When an O atom (bonded to 2 In and 1 Zn; 3.16 Å from the defect) at interstitial H (charge +1; as a hydroxyl; nearest metals Ga at 2.5 Å, Ga at 2.6 Å, In at 2.6 Å, In at 2.7 Å and In at 2.7 Å) in amorphous InGaZnO4 (cooled at 3 K/ps) is calculated with DFT-r2SCAN (remark: not checked against measurements; a learned potential made the glass; without the cell's charged background, about 0.2 eV higher per unit of positive charge; with the core hole its sign may differ), the initial-state oxygen 1s core-electron binding energy minus its mean value in the film without defects is -0.49 eV and the O 1s BE shift (initial state only, same atom, defective minus pristine) is -0.03 eV.